rVV10 run on HfTiS2Se2 [C2/m], P dopant on a S site (P_S), 1-in-12 replacement finished: substitution energy E_sub = 2.26 eV
hybrid DFT (HSE06) run on cobalt pyroborate (Co2B2O5) [P-1], Cr dopant on a Co site (Cr_Co) (site 2 of 2), 1-in-8 replacement finished: calculated width of the largest electronic gap close to EF = 1.562 eV, calculated gap between the highest occupied and lowest unoccupied levels = 1.562 eV, total spin moment ms of the cell = 23 Bohr magnetons
DFT (r2SCAN) run on FeCoPt intermetallic [Imm2] finished: magnetization M = 1.74 μ_B/atom
DFT (PBEsol) run on HfPd6Zn5 intermetallic [Cmmm] finished: ΔEf = -0.61 eV per atom
DFT (r2SCAN) run on SrRhO6At [P312], neutral H interstitial, 27-atom cell finished: largest host-atom relaxation distance = 0.048 Å
hybrid DFT (HSE06) run on ZrRh5Al4 intermetallic, (101)-oriented slab, roughly 9 angstroms thick, using the ordered phase's crystallographic axes, outermost aluminum atoms replaced by indium finished: work function = 3.69 eV
hybrid DFT (HSE06) run on Ti2GeO6 [P42/mnm], Bi dopant on a Ti site (Bi_Ti), 1-in-8 replacement (remark: doubtful: a missing or small moment may come from starting with too little spin, or none) finished: calculated width of the largest electronic gap close to EF = 1.432 eV, calculated gap between the highest occupied and lowest unoccupied levels = 0.000 eV, total spin moment ms of the cell = 0.000 Bohr magnetons, largest on-site spin moment = 0.000 Bohr magnetons
DFT (r2SCAN) run on cadmium gallium hafnium oxide Cd3Ga2HfO8 [P1], Ag dopant on a Cd site (Ag_Cd) (site 3 of 3), 1-in-6 replacement finished: cell length a = 3.356 Å, unit-cell parameter b = 5.963 Å, c-axis length = 9.126 Å, mean dopant–neighbour distance over the 4 closest atoms = 2.172 Å, change in cell volume per atom = -1.576 %